At the DFT-LDA level, the (100) surface of K2NaNbSe4 (I-42m) (4.0 Å film) shows an E_vac − E_VBM of 5.8 eV.
According to HISS+SOC, the (100) orthorhombic CuFrO surface (Cmcm, orthorhombic) (12.2 Å thin film) has an E_vac − E_VBM of 3.3 eV.
At the GGA-PBEsol level, the (100) triclinic I4Ra surface (P-1, triclinic) (17.4 Å thin film) shows an E_vac − E_VBM of 5.6 eV.
According to HSE12s+SOC, the (11-20) rhombohedral Br2CaHg surface (R-3m, rhombohedral) (18.7 Å thin film) (remark: doubtful: the result may owe much to the strain of another method's geometry) has an E_vac − E_VBM of 4.3 eV.
According to GGA-PBEsol, the (100) tetragonal Pb4S5Sn surface (I4/m, tetragonal) (4.6 Å thin film) has an E_vac − E_VBM of 4.3 eV.
According to r2SCAN+D3(BJ), the (010) surface of InAl2NAs2 (Cm) (5.6 Å film) has an E_vac − E_VBM of 5.2 eV.
According to r2SCAN+D3(BJ), the (100) monoclinic GeO4Ti surface (C2/m, monoclinic) (9.3 Å thin film) has an E_vac − E_VBM of 6.4 eV.
At the HSE level, the (100) tetragonal FrH2Na surface (P4/nmm, tetragonal) (9.0 Å thin film) shows an E_vac − E_VBM of 4.2 eV.
According to r²SCAN, the (001) trirutile zinc tantalate surface (18.3 Å thin film) has an E_vac − E_VBM of 7.5 eV.
According to GGA-PBEsol, the (010) OI-hafnium oxide surface (5.0 Å thin film) has an E_vac − E_VBM of 7.2 eV.
At the r²SCAN level, the (11-20) double perovskite CoFeLa2O6 surface (R-3, rhombohedral) (10.9 Å thin film) shows an E_vac − E_VBM of 5.1 eV.
According to HSE, the (010) surface plane of monoclinic BaN6 (barium azide) (P21/m, monoclinic) (6.5 Å thin film) has an E_vac − E_VBM of 5.9 eV.